DFT results

rev-vdW-DF2 run on RhF6 adsorbed on Rh(111) with a precoverage of 5.0 C2H5 nm⁻², simulation cell of 1.01 nm² in the surface plane finished: Bader net charge Q_ads = -1.76 e, adsorption-induced work function change = 1.97 eV, maximum harmonic vibrational wavenumber of the adsorbate = 585 1/cm